[SCAN+rVV10] Mg3IrO6 in R-3 (remark: not the ground state): largest on-site spin moment = 1.663 μ_B
[DFT (r2SCAN)] trigonal TlMnAlF6 in P312, No. 149: largest on-site spin moment = 4.435 μ_B
[hybrid DFT (HSE06)] trigonal Hg6Zn11FeSe18 in P31m, No. 157: largest on-site spin moment = 3.535 μ_B
[hybrid DFT (HSE06)] Ce3AlN in Pm-3m: largest on-site spin moment = 0.971 μ_B
[DFT (r2SCAN)] tavorite-type LiFeSO4F: largest on-site spin moment = 3.541 μ_B
[DFT (LDA)] tetragonal Sr2MnO3Cl in P4/nmm, No. 129, (1 0 0) face, 7.7 Å thick film: largest on-site spin moment = 3.587 μ_B
[DFT-PBEsol] rhombohedral GaAl2BAs4 in R3m, No. 160, neutral Al vacancy (site 1 of 2), 32-atom supercell: largest on-site spin moment = 0.243 μ_B
[TASK] monoclinic Ba2V3O9 in P21, No. 4: largest on-site spin moment = 1.092 μ_B
[r2SCAN+rVV10] monoclinic LiCrP2O7 in P21, No. 4: largest on-site spin moment = 2.555 μ_B
[r2SCAN+rVV10] trigonal CsMnInCl6 in P312, No. 149, (11-20) face, 9.8 Å thick film: largest on-site spin moment = 4.574 μ_B
[TASK] tetragonal Cd4MnS4Se in I-4, No. 82: largest on-site spin moment = 4.431 μ_B
[DFT-PBEsol] rhombohedral LiLa2FeO6 in R-3, No. 148 (remark: not the ground state): largest on-site spin moment = 2.230 μ_B